amorphous InGaZnO4 of low density (4.75 g/cm³), O atom (bonded to 3 In and 1 Zn; 3.85 Å from the defect) at an O vacancy holding two H (charge 0; as two H on metals; the missing O was bonded to 2 In and 1 Ga; nearest metals Ga at 1.7 Å, In at 2.0 Å, In at 2.4 Å, Ga at 3.3 Å and Zn at 3.8 Å); r²SCAN (remark: not checked against measurements; a learned potential made the glass; with the core hole its sign may differ); ΔEB(O 1s, initial state) with respect to the pristine-film O average 0.19 eV; initial-state chemical shift of the O 1s XPS binding energy from the same atom's defect-free value -0.35 eV
CaIn4Rh (Pmma), r2SCAN-optimized geometry with lattice parameters b < c < a; LAK + Boltzmann transport with a constant mean free path (remark: not checked against measurements); Δρ⊥/ρ0 (orbital, averaged over three axes, Bλ = 100 T·nm) 1.3 %; Δρ⊥/ρ0 (orbital, averaged over three axes, Bλ = 1000 T·nm) 38 %; three-axis-averaged longitudinal orbital magnetoresistance at Bλ = 100 T·nm 0.52 %; three-axis-averaged longitudinal orbital magnetoresistance at Bλ = 1000 T·nm 9.3 %
aqueous-phase reaction of HF with SiF3-SiH3 (Si cluster model) that breaks the Si-Si bond, 3 added explicit waters, c(etchant) = 1 mol/L, associative path instead of the lowest path located; ωB97M-V/SMD//B3LYP-D4 (remark: this method missed its lab check); Gibbs energy of activation at 25 °C taken as the largest increase from the reactants or any preceding minimum 106.6 kJ mol⁻¹
CCHCO/Ir(211); rev-vdW-DF2; net charge of the adsorbed species by Bader analysis -0.54 e; work function change upon adsorption at one adsorbate per 1.09 nm² 0.27 eV; highest harmonic wavenumber of the adsorbate 3006 cm^-1
Ru65P35 in the amorphous state, melt-quench model; PBEsol (remark: a learned potential made the glass); minimum P–P interatomic distance 2.17 Å; minimum P–Ru pair distance r_min 2.17 Å; minimum Ru–Ru interatomic distance 2.44 Å
baddeleyite-type hafnia, Hf-site Al (AlHf), charge 0, spin 1/2, about C1 symmetry, nucleus: Hf with 7 O at 2.03 to 2.29 Å, 2.29 Å from the atom with the most spin; HSE06 (remark: a lower, rearranged state exists; the isotropic part lacks core polarization); isotropic hyperfine coupling constant of ¹⁷⁷Hf -15.0 MHz; ¹⁷⁷Hf anisotropic hyperfine parameter b (A∥ = a + 2b) -0.80 MHz
gaseous P(OEt)2, name: diethoxophosphorus; ωB97X-D3(BJ); zero-point energy 3.882 eV
H abstraction from adsorbed SiHOC(CH3)(CHC(CH3)(O)), giving SiOC(CH3)(CHC(CH3)(O))* + H*, on Rh(211); harmonic transition-state theory on optB88-vdW//rev-vdW-DF2 (remark: the same calculation in rev-vdW-DF2 missed its lab check on barriers); 300 °C reverse rate constant per site at unit coverages, log10(k/s⁻¹) 4.8
hydrogenated amorphous silicon carbonitride (SiCN:H) with 39% H (modelled as Si36N22C28H54), reaction Si-C + HF → Si-F + H-C of one molecule with one Si-C bond, at one 1.92 Å bond picked for a low transition state, with the attacked Si bonded to 2 N and 2 C, and the leaving C to 1 H and 3 Si at angles of 93°, 102° and 146° to the bond, with the molecule beside it, before it reacts; r²SCAN+rVV10 (remark: the glass is a bond-switching model); Si(attacked)–C(leaving) distance 1.95 Å; separation between the Si under attack and the incoming molecule's F 3.17 Å; d(F_molecule–H_transferred) 0.96 Å; interatomic distance between the departing C and the migrating H 1.93 Å
ordered Hf0.5Zr0.5O2 (P2_1), Zr-site Y (YZr), ordered alloy, chemical potentials referenced to the elemental phases; rev-vdW-DF2 with HSE06 band edges (remark: not checked against measurements); ΔHf (EF = E_VBM + Eg/2) 0.36 eV; preferred defect charge q with the electron chemical potential at mid-gap -1 e
ruthenium aluminide (Pm-3m), isolated 2.95 nm thick (110) slab, 14 layers of atoms, upper face decorated with ordered oxygen adatoms (7.9 nm⁻²), J ∥ [1-10], T = 300 K; r²SCAN (remark: not checked against measurements; magnetic here, unlike the bulk, perhaps spuriously; functionals differ widely on its moments); ballistic Landauer conductance per unit width at μ − EF = -0.2 eV 35.4 G₀/nm; ballistic Landauer conductance per unit width at μ − EF = -0.1 eV 33.5 G₀/nm; ballistic Landauer conductance per unit width at μ − EF = +0.1 eV 29.4 G₀/nm; ballistic Landauer conductance per unit width at μ − EF = +0.2 eV 26.1 G₀/nm
polar orthorhombic (Pca21) HfO2 with Ca on 6.25% of the cation sites and compensating vacancies on 3.12% of the O sites, (001) film at +2% biaxial strain, one quasi-random Hf30Ca2O62 cell, single domain, axis 1 the long one and 3 along the polarization as counted from fluorite; r²SCAN+rVV10 (remark: not checked against measurements); piezoelectric tensor component e33 -1.80 C/m2; piezoelectric tensor component e31 -2.53 C/m2; piezoelectric tensor component e32 -1.79 C/m2; piezoelectric tensor component e15 -0.54 C/m2; piezoelectric tensor component e24 0.33 C/m2
reaction 1/2 [CoCl2]2(g) + 2 AlI3(g) → Co(s) + 2 AlClI2(g) + I2(g); optB88-vdW//rev-vdW-DF2 (remark: this method missed its lab check, putting depositions too far uphill); ΔE_elec of reaction -0.78 eV; free energy of reaction, ΔGr, at 200 °C and a partial pressure of 1 bar for each gas -0.99 eV; free energy of reaction, ΔGr, at 300 °C and a partial pressure of 1 bar for each gas -1.03 eV; free energy of reaction, ΔGr, at 400 °C and a partial pressure of 1 bar for each gas -1.07 eV
platinum (Fm-3m), free-standing wire, 0.44 nm across and running along [111],, 7 atoms per period; RPBE on rescaled PBEsol geometries (remark: not checked against measurements); energy per atom relative to the bulk crystal at 0 K 1.627 eV per atom; excess energy normalized by the nominal surface area at 0 K 1.86 J/m2
clean Cu(111) compared with amorphous SiO2 with an OH density of 4.1 nm⁻², initial uptake of AlCl3 after the inhibitor (dimethylamino)trimethylsilane (100 Pa; a layer with a one-molecule gap in each cell wherever it stays), gas-phase precursor at a pressure of 10 Pa; transition-state theory on r²SCAN+rVV10 (no better than guessing on published processes) (remark: this method missed its lab check on sticking probabilities; first steps on ideal surfaces, not a film's selectivity; one patch of a glass that a learned potential made; the reference surface relaxed to a lower form; the slab has a lower form; this approach missed its lab check on selectivity; uptake on Cu(111) may be too high; uptake on SiO2 may be too high); log10(R_Cu(111)/R_SiO2) for uptake at 150 °C 0.0
SOF + O⁺ + 2e⁻ channel in the electron ionization of gas-phase SO2F; CCSD(T)//ωB97X-D3(BJ) (remark: not checked against measurements); thermochemical threshold at 0 K 17.12 eV
a shorted capacitor of tetragonal (P4mm) BaTiO3 (001) between Au(001) electrodes, 16 cation planes thick, ending in TiO2 below and BaO above, fcc Au strained to fit the film, abrupt single-domain model, polarized toward the top interface, reached by spontaneous reversal from the opposite polarity; LDA on r²SCAN+rVV10 geometries (remark: the same calculation in HSE06 missed its lab check; sensitive to the k-mesh; a band edge is near the Fermi level in r2SCAN+rVV10, so carriers may spill into the film); n-type Schottky barrier with polarisation pointing away from the interface 0.05 eV; Φn (P pointing toward the interface) 0.20 eV; hole injection barrier at the electrode from which the polarization points away 1.73 eV; p-type SBH (polarization into the interface) 1.58 eV
Si(100)-(2×1) with H-Si-Si-H surface dimers (one H per dimer atom), reaction RuO4 → RuO3* + O* (with further changes of bonds, opening one of the surface's Si-Si bonds, with one of its O inserted into a bond of the surface), 1.18 nm² supercell, gas pressure 10 Pa; transition-state theory on HSE06-D3(BJ)//r²SCAN+rVV10 (remark: r2SCAN+rVV10 missed its lab check on sticking probabilities; a higher saddle may lie on the way; a lower, reacted state exists; a spin crossing wasn't calculated; a structure isn't fully relaxed; an electron probably moves on adsorption; an unconfirmed saddle; other bonds change too; the path was followed in a higher electronic state; with estimated vibrations); log10(net TOF / s⁻¹) at 150 °C, without competing reactions 4.3; log10(net TOF / s⁻¹) at 250 °C, without competing reactions 4.3; log10(net TOF / s⁻¹) at 350 °C, without competing reactions 4.2; log10(net TOF / s⁻¹) at 450 °C, without competing reactions 4.2
the reaction Mo(OH)* → MoO* + H* on Mo(110); r²SCAN+rVV10//rev-vdW-DF2 (remark: this method puts whole depositions too far uphill); reaction energy with each species adsorbed separately -1.16 eV
Ti solute at the (10-11)[1-210] symmetrical tilt grain boundary in hcp Ru, most stable solute configuration, Γ = 1/0.66 atoms/nm²; r²SCAN; r_min(Ti–Ru) measured from the solute 2.62 Å; net atomic charge of the Ti solute (Bader) 1.46 e; volume of the Voronoi polyhedron around the Ti solute 14.4 Å^3
adsorbed SiHCl on silicon-terminated MoSi2(10-11) (hexagonal polymorph); r²SCAN+rVV10//rev-vdW-DF2 (remark: the same calculation in rev-vdW-DF2 missed its lab check); ΔE_form with SiH4, HCl and H2 gases as the energy reference -1.75 eV
aqueous cleavage of the Si-O bond of SiF3-OH by OH⁻, 3 added explicit waters, c(etchant) = 1 mol/L, associative path instead of the lowest path located; ωB97M-V/SMD//B3LYP-D4 (remark: this method missed its lab check); Gibbs energy of activation at 25 °C taken as the largest increase from the reactants or any preceding minimum 68.0 kJ mol⁻¹
first TS along the Si-N cleavage path for attack of H3PO4 on the silicon nitride model cluster Si(NH2)(OH)2-NHSiH3 (solvent: water), 3 further explicit waters, etchant at 1 mol/L, associative path; at this point: Si-O forms; ωB97M-V/SMD//B3LYP-D4; Wiberg bond index of the Si–N bond to the leaving group 0.82; IAO-derived charge of the silicon center 1.85 e; IAO charge q(N) of the leaving atom -1.19 e; Wiberg bond index (WBI) for the incipient Si–O bond 0.10
intermediate in the aqueous cleavage of the Si-Si bond of Si(OH)3-SiH3 (a cluster model of silicon) by water (helped by H3PO4), 3 further explicit waters, etchant at 1 mol/L, associative path; at this point: adduct; ωB97M-V/SMD//B3LYP-D4; Wiberg bond order between the central Si and the leaving Si 0.81; IAO-derived charge of the silicon center 1.56 e; IAO charge q(Si) of the leaving atom 0.18 e